Ge(100)-(2×1), with one H on each dimer atom, reaction Ge-H* + SiMe3(NMe2) → Ge-NMe2* + SiHMe3 (SiMe3(NMe2) = (dimethylamino)trimethylsilane), 1.28 nm² cell, gas at 10 Pa by transition-state theory on r2SCAN+rVV10 (remark: this method missed its lab check on sticking probabilities; with estimated vibrations) → lg(r_net / s⁻¹) per site, competing pathways excluded, T = 150 °C -16.6, lg(r_net / s⁻¹) per site, competing pathways excluded, T = 250 °C -13.8, lg(r_net / s⁻¹) per site, competing pathways excluded, T = 350 °C -11.9, lg(r_net / s⁻¹) per site, competing pathways excluded, T = 450 °C -10.4
W(110) (clean surface), reaction Hf(NEtMe)4 → C12H31HfN4* + H* (by C-H scission; Hf(NEtMe)4 = tetrakis(ethylmethylamido)hafnium) at a full inhibitor layer of 3-hexyne (bound by hexyne → C6H9* + ½ H2; 3.4 per nm²), 1.48 nm² cell, gas at 10 Pa by transition-state theory on r2SCAN+rVV10 (remark: not checked against measurements; assumes that the H is carried off; with estimated vibrations) → lg(r_net / s⁻¹) per site, competing pathways excluded, T = 150 °C -20.3, lg(r_net / s⁻¹) per site, competing pathways excluded, T = 250 °C -17.8, lg(r_net / s⁻¹) per site, competing pathways excluded, T = 350 °C -16.1
Cu(111) (clean surface), reaction C6H4N3* + H2O → benzotriazole + OH* at a full inhibitor layer of benzotriazole (bound by benzotriazole → C6H4N3* + ½ H2; 4.7 per nm²), 1.48 nm² cell, gas at 10 Pa by transition-state theory on r2SCAN+rVV10 (remark: this method missed its lab check on layers' densities and losses; includes a rearrangement of the surface; other bonds change too) → lg(r_net / s⁻¹) per site, competing pathways excluded, T = 150 °C -3.0, lg(r_net / s⁻¹) per site, competing pathways excluded, T = 250 °C -1.2, lg(r_net / s⁻¹) per site, competing pathways excluded, T = 350 °C 0.0, lg(r_net / s⁻¹) per site, competing pathways excluded, T = 450 °C 0.9
amorphous Al2O3 with 7.2 OH per nm², reaction O-H* + GeH4 → O-GeH3* + H2, 1.11 nm² cell, gas at 10 Pa by transition-state theory on r2SCAN+rVV10 (remark: this method missed its lab check on sticking probabilities; a higher saddle may lie on the way; a lower path may exist; includes a surface proton's move; one patch of a glass that a learned potential made; other bonds change too; the slab has a lower form) → lg(r_net / s⁻¹) per site, competing pathways excluded, T = 150 °C -14.2, lg(r_net / s⁻¹) per site, competing pathways excluded, T = 250 °C -11.4, lg(r_net / s⁻¹) per site, competing pathways excluded, T = 350 °C -9.4, lg(r_net / s⁻¹) per site, competing pathways excluded, T = 450 °C -8.0
amorphous HfO2 film surface with an areal OH density of 6.7/nm², reaction O-H* + HfI4 → O-HfI3* + HI at a full inhibitor layer of aniline (bound by aniline + OH* → C6H6N* + H2O; 4.2 per nm²), less one molecule per cell,, 1.19 nm² cell, gas at 10 Pa by transition-state theory on optB88-vdW//r2SCAN+rVV10 (remark: not checked against measurements; one patch of a glass that a learned potential made; with estimated vibrations) → lg(r_net / s⁻¹) per site, competing pathways excluded, T = 150 °C -4.3, lg(r_net / s⁻¹) per site, competing pathways excluded, T = 250 °C -3.9, lg(r_net / s⁻¹) per site, competing pathways excluded, T = 350 °C -3.5
amorphous SiO2 film surface with an areal OH density of 4.1/nm², reaction Ru(acac)2(CO)2 → Ru(acac)2(CO)* + CO (Ru(acac)2(CO)2 = bis(acetylacetonato)dicarbonylruthenium) at a full inhibitor layer of bis(dimethylamino)dimethylsilane (bound by SiMe2(NMe2)2 + H* → SiC4H12N* + C2H7N; 2.1 per nm²), less one molecule per cell,, 1.45 nm² cell, gas at 10 Pa by transition-state theory on ωB97M-V//r2SCAN+rVV10 (remark: not checked against measurements; an unconfirmed saddle; one patch of a glass that a learned potential made; the reference layer relaxed to a lower form; the slab has a lower form; with estimated vibrations) → lg(r_net / s⁻¹) per site, competing pathways excluded, T = 150 °C -12.9, lg(r_net / s⁻¹) per site, competing pathways excluded, T = 250 °C -11.0, lg(r_net / s⁻¹) per site, competing pathways excluded, T = 350 °C -9.9
Pt(111) (clean surface), reaction MoCl5 → MoCl4* + Cl* at a full inhibitor layer of bis(dimethylamino)dimethylsilane (bound by SiMe2(NMe2)2 → SiC6H17N2* + ½ H2; 1.2 per nm²), 1.67 nm² cell, gas at 10 Pa by transition-state theory on r2SCAN+rVV10 (remark: not checked against measurements; the product can fall back, so it assumes a further step that takes 1 s; with estimated vibrations) → lg(r_net / s⁻¹) per site, competing pathways excluded, T = 250 °C -0.5, lg(r_net / s⁻¹) per site, competing pathways excluded, T = 400 °C -0.2, lg(r_net / s⁻¹) per site, competing pathways excluded, T = 550 °C 0.0
Ru(0001) (clean surface), reaction RuCp2 → C10H9Ru* + H* (by C-H scission; RuCp2 = bis(cyclopentadienyl)ruthenium) at a full inhibitor layer of butylphosphonic acid (bound by BuPO3H2 → PC4H10O3* + ½ H2; 5.7 per nm²), 1.57 nm² cell, gas at 10 Pa by transition-state theory on r2SCAN+rVV10 (remark: not checked against measurements; a structure isn't fully relaxed; an inhibitor lifts off the surface, over an unknown barrier; from a constrained structure, not a true saddle; includes a rearrangement of the surface; the final products' energy is unknown; the inhibitors move aside, over an unknown barrier; the reference layer relaxed to a lower form; with estimated vibrations) → lg(r_net / s⁻¹) per site, competing pathways excluded, T = 150 °C -53.5, lg(r_net / s⁻¹) per site, competing pathways excluded, T = 250 °C -43.4, lg(r_net / s⁻¹) per site, competing pathways excluded, T = 350 °C -36.4
amorphous Si3N4 with 4.3 NH2 and 4.3 NH per nm², reaction [C6H4N3]* + MoCl5 → Cl* + [C6H4N3]MoCl4 at a full inhibitor layer of benzotriazole (bound by benzotriazole + NH2* → C6H4N3* + NH3; 3.4 per nm²), 1.16 nm² cell, gas at 10 Pa by transition-state theory on optB88-vdW//r2SCAN+rVV10 (remark: not checked against measurements; from a constrained structure, not a true saddle; its edge-sharing tetrahedra may be unusually reactive; one patch of a glass that a learned potential made; the slab has a lower form; with estimated vibrations) → lg(r_net / s⁻¹) per site, competing pathways excluded, T = 250 °C -5.6, lg(r_net / s⁻¹) per site, competing pathways excluded, T = 400 °C -4.8, lg(r_net / s⁻¹) per site, competing pathways excluded, T = 550 °C -4.3
Si(100)-(2×1) with two H per dimer, one on each dimer atom, reaction Si-H* + PH3 → Si-PH2* + H2, 1.18 nm² cell, gas at 10 Pa by transition-state theory on optB88-vdW//r2SCAN+rVV10 (remark: r2SCAN+rVV10 missed its lab check on sticking probabilities; with estimated vibrations) → lg(r_net / s⁻¹) per site, competing pathways excluded, T = 150 °C -21.2, lg(r_net / s⁻¹) per site, competing pathways excluded, T = 250 °C -16.9, lg(r_net / s⁻¹) per site, competing pathways excluded, T = 350 °C -13.9, lg(r_net / s⁻¹) per site, competing pathways excluded, T = 450 °C -11.8
bare TiN(100), reaction RuCp2 → C10H9Ru* + H* (by C-H scission, with the H going to the surface's N; RuCp2 = bis(cyclopentadienyl)ruthenium) at a full inhibitor layer of 3-hexyne (bound by hexyne → C6H9* + ½ H2; 2.8 per nm²), less one molecule per cell,, 1.78 nm² cell, gas at 10 Pa by transition-state theory on rev-vdW-DF2//r2SCAN+rVV10 (remark: not checked against measurements; the product can fall back, so it assumes a further step that takes 1 s; with estimated vibrations) → lg(r_net / s⁻¹) per site, competing pathways excluded, T = 150 °C -18.4, lg(r_net / s⁻¹) per site, competing pathways excluded, T = 250 °C -17.2, lg(r_net / s⁻¹) per site, competing pathways excluded, T = 350 °C -16.4
AlN(0001), with NH2 on three in four of the top Al atoms and NH3 on the rest, reaction Mo(CO)6 → Mo(CO)5* + CO, 1.00 nm² cell, gas at 10 Pa by transition-state theory on ωB97M-V//r2SCAN+rVV10 (remark: r2SCAN+rVV10 missed its lab check on sticking probabilities; the polar slab has an unscreened field) → lg(r_net / s⁻¹) per site, competing pathways excluded, T = 150 °C -10.4, lg(r_net / s⁻¹) per site, competing pathways excluded, T = 250 °C -8.3, lg(r_net / s⁻¹) per site, competing pathways excluded, T = 350 °C -6.9, lg(r_net / s⁻¹) per site, competing pathways excluded, T = 450 °C -5.9